Simulation summary

Formula  Case  measured  Functional  Remark  Result
rhombohedral Bi2Se3  carbon-on-selenium substitution (C_Se), on the 6c site with 3 Bi neighbours at a mean 2.85 Å  -  G0W0@r2SCAN + r2SCAN+rVV10 relaxation energies  spin-orbit coupling matters here, and is left out; a charge may not be stable; not converged with the cell's size; not checked against measurements  transition level above valence band (-1/-2) 0.58 eV
sphalerite-type CdTe  germanium-on-cadmium substitution (Ge_Cd)  CdTe (F-43m): defect level below the conduction band = 0.95 eV (for Ge, deep donor, Cd site)  r2SCAN+rVV10 with HSE06 band edges  spin-orbit coupling matters here, and is left out  transition level above valence band (+2/+1) 0.39 eV; transition level below conduction band (+2/+1) 1.19 eV; transition level above valence band (+1/0) 0.75 eV; transition level below conduction band (+1/0) 0.82 eV